First-principles data

GGA-PBEsol predicts that Pb₇S₅Te₂ (C2/m) has an elastic Debye temperature of 210.2 K. revTPSS gives GeSi3 (P-4m2) an elastic Debye temperature of 520.8 K. r²SCAN predicts that SnSi₇ (P-4m2) has an elastic Debye temperature of 528.1 K. GGA-PBE predicts that Al2NP (R-3m) has an elastic Debye temperature of 524.5 K. revPBE gives TaTiC₂ (P4/mmm) an elastic Debye temperature of 700.4 K. DFT-LDA predicts that bcc Fe (Im-3m) has an elastic Debye temperature of 555.6 K. Experimentally, it has a Debye temperature of 453 K (calorimetric, fit to whole heat capacity curve). GGA-PBE gives Sc₄InN₅ (R-3m) an elastic Debye temperature of 725.2 K. BLYP gives wurtzite BP (P6₃mc) an elastic Debye temperature of 1060 K. When BP (F-43m) is measured, the Debye temperature is 985 K.